crystal & space group & case & method & remark & workfunction [eV] \\
\hline
CNTaW(11-20) slab & P-6m2 & 5.8 Å film & DFT-r2SCAN & - & 4.60 \\
Sc-Co-Pd-Zn compound Sc4CoPd2Zn & R-3m & (10-10) facet, 5.3 Å film & AM05 & - & 2.76 \\
magnesium lanthanum rhodium silicide MgLaRhSi2 & I-4m2 & (100) facet, 10.3 Å film & vdW-DF-cx & - & 3.25 \\
Mo-Ir compound MoIr5 & C2/m & (110) facet, 10.4 Å film & MS-PBEl & - & 5.25 \\
tantalum tungsten nitride TaWN & P4/nmm & (100) facet, 7.7 Å film & rev-vdW-DF2 & - & 4.20 \\
LaScNi2Sn2 & P-3m1 & (10-10) surface, 11.5 Å film & DFT-PBEsol & - & 4.61 \\
Pt-Ag-Cu compound Pt3AgCu8 & - & (001)-oriented film, about 13 Å thick ({111} on the underlying cubic axes), with Ir for the outermost Cu & HISS & doubtful: the cells may differ in a second way, such as a distortion that only some of them made, so their differences needn't come from the stated change & 5.63 \\
Sc-Pd-In compound ScPd2In7 & I4/mmm & (100) facet, 6.8 Å film & DFT-r2SCAN & - & 4.27 \\